Calculated properties

## double perovskite Sr2YIrO6 [P21/c, No. 14]
r2SCAN meta-GGA results
site moments (Ir): 0.86 μB

## tetragonal calcium copper silicate [P4/ncc, No. 130]
r2SCAN meta-GGA results
effective density of valence states at 300 K: 7e+20 per cm³
distance to the next valence band of its spin: 0.00 eV
distance to the valence top of the other spin: 0.67 eV

## triclinic K2LiV5O14·5H2O [P-1, No. 2]
r2SCAN meta-GGA results
field gradient Vzz (Li): -0.052 ×10²¹ V/m²
field gradient's asymmetry (Li): 0.83
quadrupole coupling size (Li): 0.051 MHz
highest NQR line (Li): 0.028 MHz

## monoclinic BaAsH [P21/m, No. 11]
r2SCAN+rVV10 shifted to the HSE06 gap results
refractive index at 589 nm (at 38° from c): 2.81
refractive index at 589 nm (at 31° from a): 2.88
refractive index at 589 nm (along b): 2.90

## monoclinic MgPdAg [Cm, No. 8]
r2SCAN meta-GGA results
states at the Fermi level per eV per atom of its element (Pd 4d): 0.11
states at the Fermi level per eV per atom of its element (Ag 4d): 0.029

## Ni3Pt2 [Pm]
r2SCAN meta-GGA results
elastic constant (C11): 365 GPa
elastic constant (C12): 142 GPa
elastic constant (C13): 131 GPa
elastic constant (C22): 378 GPa
elastic constant (C23): 156 GPa
elastic constant (C33): 348 GPa

## trigonal YAgAu2Al2 [P-3m1, No. 164]
r2SCAN meta-GGA results
electrons per atom (filled shells, Al 3p): 2.5
band centre from the Fermi level (filled shells, Al 3p): -3.62 eV

## CoRhPt6 [P4/mmm]
r2SCAN meta-GGA results
bulk modulus: 246 GPa

## NH4Ti(C2O4)2·2H2O [P6422]
HSE06 hybrid DFT results
calculated least direct gap: 2.87 eV

## monoclinic dicesium potassium hexacyanoferrate(III) [P21/c, No. 14]
r2SCAN meta-GGA results
elastic constant (C11): 22.0 GPa
elastic constant (C12): 17.5 GPa
elastic constant (C13): 11.1 GPa
elastic constant (C22): 28.9 GPa
elastic constant (C23): 10.5 GPa
elastic constant (C33): 25.4 GPa

## SrPdPtSn2 [P4/nmm]
r2SCAN meta-GGA results
density: 8.95 g/cm³

## hexagonal vanadium monosulfide [P63/mmc, No. 194]
r2SCAN meta-GGA results
remark: With all its spins parallel, the crystal lies 622 meV per spin above this order in r2SCAN, which is far more than in the model. So its spins don't follow the model, and none of these values can be relied on
mean spins with what they induce (V): 2.61 μB

## monoclinic Ag2HgGeSe2S2 [C2, No. 5]
r2SCAN+rVV10 shifted to the HSE06 gap results
calculated onset above band gap: 0.06 eV
onset of direct absorption at 10 per μm: 2.19 eV
direct absorption at 589 nm: 8.6 per μm
efficiency of an ideal solar cell 0.5 μm thick by direct absorption: 30.9 %

## rhombohedral Mg3Rh4In [R-3m, No. 166]
r2SCAN meta-GGA results
mean Bader basin volume (Mg): 5.2 Å³
mean Bader basin volume (Rh): 22.7 Å³
mean Bader basin volume (In): 15.3 Å³

## trigonal LaBi2O6 [P-31m, No. 162]
r2SCAN meta-GGA results
nearest neighbours (Bi–O): 2.17 Å
nearest neighbours (La–O): 2.48 Å

## C12H14O2 [P-1]
r2SCAN+rVV10 shifted to the HSE06 gap results
refractive index at 589 nm (at 12° from c): 1.63
refractive index at 589 nm (at 36° from a): 1.67
refractive index at 589 nm (at 44° from b): 1.79